Simulation summary

We ran r2SCAN on U2Co3Si (space group P6_3/mmc, No. 194) and found that its ρ_calc is 13.39 g cm⁻³, its signed distance to the hull of all other phases (positive above) is -61 meV/atom, its E_coh is 5.35 eV per atom and its density of states at the Fermi level is 0.83 per eV per atom.
When perovskite SrBiO3 is calculated with PBE, the ρ_calc is 7.17 g cm⁻³, the signed distance to the hull of all other phases (positive above) is -10 meV/atom and the E_coh is 4.52 eV per atom.
When Rb2MoCl6 (space group Fm-3m) is calculated with PBE, the ρ_calc is 2.95 g cm⁻³, the signed distance to the hull of all other phases (positive above) is -64 meV/atom, the E_coh is 3.30 eV per atom and the density of states at the Fermi level is 0.95 per eV per atom.
We ran r2SCAN+rVV10 on scheelite-type lutetium orthovanadate (space group I4_1/a, No. 88) and found that its ρ_calc is 7.17 g cm⁻³, its signed distance to the hull of all other phases (positive above) is -200 meV/atom and its E_coh is 6.77 eV per atom. As measured, LuVO4 (zircon type, I41/amd) has a density of 6.23 g/cm³.
We ran r2SCAN+rVV10 on BiPoCl (space group P3m1, No. 156) and found that its ρ_calc is 7.48 g cm⁻³, its signed distance to the hull of all other phases (positive above) is -35 meV/atom and its E_coh is 2.77 eV per atom.
We ran r2SCAN on HgAl2S4 (space group Fd-3m) and found that its ρ_calc is 4.63 g cm⁻³, its signed distance to the hull of all other phases (positive above) is 19 meV/atom and its E_coh is 3.75 eV per atom. Experimentally, it has a density of 4.68 g/cm³ (spinel, metastable high-pressure phase, X-ray density).
When W3MoTcN3 (space group P3m1) is calculated with r2SCAN, the ρ_calc is 14.31 g cm⁻³, the E_coh is 6.60 eV per atom and the density of states at the Fermi level is 0.32 per eV per atom.
We ran PBE on Ti5Sb3 (space group P6_3/mcm, No. 193) and found that its ρ_calc is 6.56 g cm⁻³, its signed distance to the hull of all other phases (positive above) is 26 meV/atom, its E_coh is 4.78 eV per atom and its density of states at the Fermi level is 1.09 per eV per atom.
When Mn4NCl5 (space group C2, No. 5) is calculated with r2SCAN+U, the ρ_calc is 3.35 g cm⁻³.
When eskolaite (chromium(III) oxide) is calculated with PBE+U, the ρ_calc is 5.04 g cm⁻³. Experiment gives Cr2O3 (R-3c) a density of 5.2 g/cm³ (hexagonal, listed as specific gravity).
We ran r2SCAN+U on VP2O7 (space group C2/c, No. 15) and found that its ρ_calc is 3.09 g cm⁻³ and its signed distance to the hull of all other phases (positive above) is 20 meV/atom.
We ran PBE on Li6NH3 (space group Pm-3n, No. 223) and found that its ρ_calc is 0.81 g cm⁻³, its signed distance to the hull of all other phases (positive above) is 80 meV/atom and its E_coh is 2.50 eV per atom.
We ran r2SCAN on YWCo3B4 (space group P21/m) and found that its ρ_calc is 8.80 g cm⁻³, its signed distance to the hull of all other phases (positive above) is 159 meV/atom, its E_coh is 5.99 eV per atom and its density of states at the Fermi level is 0.45 per eV per atom.
We ran PBE on TaW2B4 (space group Immm, No. 71) and found that its ρ_calc is 14.13 g cm⁻³, its signed distance to the hull of all other phases (positive above) is 7 meV/atom, its E_coh is 7.62 eV per atom and its density of states at the Fermi level is 0.32 per eV per atom.
We ran PBE on Cs7Fe4Te8 (space group Cmm2, No. 35) and found that its ρ_calc is 4.40 g cm⁻³, its signed distance to the hull of all other phases (positive above) is 7 meV/atom and its E_coh is 2.98 eV per atom.
When MgSO3·5H2O (space group P1) (no spin) is calculated with r2SCAN+rVV10, the ρ_calc is 2.02 g cm⁻³ and the E_coh is 3.86 eV per atom.
We ran r2SCAN on LiCu2PS4 (space group I-42m, No. 121) and found that its ρ_calc is 3.41 g cm⁻³, its signed distance to the hull of all other phases (positive above) is -8 meV/atom and its E_coh is 3.69 eV per atom.
When Ga5P6H3 (space group P1, No. 1) is calculated with r2SCAN, the ρ_calc is 3.56 g cm⁻³, the signed distance to the hull of all other phases (positive above) is 50 meV/atom and the E_coh is 3.30 eV per atom.
When Tl2TeCl6 (space group P2_1/c, No. 14) is calculated with r2SCAN+rVV10, the ρ_calc is 4.93 g cm⁻³, the signed distance to the hull of all other phases (positive above) is -47 meV/atom and the E_coh is 2.71 eV per atom.
We ran r2SCAN on rock-salt magnesium selenide and found that its ρ_calc is 4.18 g cm⁻³, its signed distance to the hull of all other phases (positive above) is 11 meV/atom and its E_coh is 3.58 eV per atom. Experiment gives it a density of 4.21 g/cm³ (rock salt). Experiment gives MgSe (phase not stated) a cohesive energy of 662 kJ/mol, or 3.43 eV per atom (heats of formation).
When lithium fluorosilicate (Li2SiF6) (space group P2_12_12, No. 18) is calculated with r2SCAN, the ρ_calc is 2.98 g cm⁻³, the signed distance to the hull of all other phases (positive above) is -75 meV/atom and the E_coh is 4.84 eV per atom. When Li2SiF6 (hexagonal, P321) is measured, the density is 2.8 g/cm³.
We ran r2SCAN+rVV10 on copper iodide (CuI) (space group Pa-3, No. 205) and found that its ρ_calc is 6.43 g cm⁻³ and its E_coh is 2.89 eV per atom. Experimentally, CuI (F-43m) has a cohesive energy of 123 kcal/mol, or 2.67 eV per atom (four-coordinate structure). Experimentally, CuI (marshite, F-43m) has a density of 5.62 g/cm³ (298 K).
We ran r2SCAN on L12 CuAu3 (spin polarisation off) and found that its ρ_calc is 16.86 g cm⁻³, its E_coh is 3.56 eV per atom and its density of states at the Fermi level is 0.302 per eV per atom.
We ran r2SCAN on Li3MoIr3 (space group P3m1) (no spin) and found that its ρ_calc is 11.34 g cm⁻³, its E_coh is 4.71 eV per atom and its density of states at the Fermi level is 0.68 per eV per atom.
We ran r2SCAN+rVV10 on NaVSe2 (space group R-3m, No. 166) and found that its ρ_calc is 4.67 g cm⁻³, its signed distance to the hull of all other phases (positive above) is -48 meV/atom, its E_coh is 4.01 eV per atom and its density of states at the Fermi level is 0.12 per eV per atom. In experiments on NaVSe2 (R-3m), the density is 4.63 g/cm³ (type II, NaCrS2 type, 300 K, X-ray density, X-ray diffraction).
We ran r2SCAN+rVV10 on CsZn4As3 (space group P4/mmm) and found that its ρ_calc is 5.65 g cm⁻³, its signed distance to the hull of all other phases (positive above) is -42 meV/atom and its E_coh is 2.49 eV per atom.
We ran r2SCAN+rVV10 on AlO(OH)·H2O (space group Pc) and found that its ρ_calc is 2.59 g cm⁻³, its signed distance to the hull of all other phases (positive above) is 61 meV/atom and its E_coh is 4.62 eV per atom. In experiments on Al(OH)3 (P21/c), the cohesive energy is 716.42 kcal/mol (enthalpy of atomisation at 298.15 K). In experiments on Al(OH)3 (gibbsite, P21/c), the density is 2.4 g/cm³ (average for mineral).
We ran r2SCAN+rVV10 on Pt2Te3 (space group R-3m, No. 166) and found that its ρ_calc is 10.70 g cm⁻³, its signed distance to the hull of all other phases (positive above) is -2 meV/atom, its E_coh is 4.37 eV per atom and its density of states at the Fermi level is 0.26 per eV per atom.
When LaZrSi (space group P4/nmm, No. 129) is calculated with r2SCAN, the ρ_calc is 5.64 g cm⁻³, the signed distance to the hull of all other phases (positive above) is 66 meV/atom, the E_coh is 5.41 eV per atom and the density of states at the Fermi level is 0.80 per eV per atom.
When tetragonal samarium vanadate (space group I4_1/amd, No. 141) is calculated with PBE, the ρ_calc is 5.11 g cm⁻³ and the signed distance to the hull of all other phases (positive above) is -247 meV/atom.
When TlSr4BiCu2O10 (space group I4/mmm, No. 139) is calculated with r2SCAN, the ρ_calc is 7.03 g cm⁻³, the signed distance to the hull of all other phases (positive above) is 39 meV/atom, the E_coh is 4.52 eV per atom and the density of states at the Fermi level is 0.12 per eV per atom.
When thallium trifluoride (TlF3) (space group Pm-3m, No. 221) is calculated with r2SCAN, the ρ_calc is 5.43 g cm⁻³, the signed distance to the hull of all other phases (positive above) is 72 meV/atom and the E_coh is 3.11 eV per atom. As measured, TlF3 (Pnma) has a density of 8.65 g/cm³ (298 K).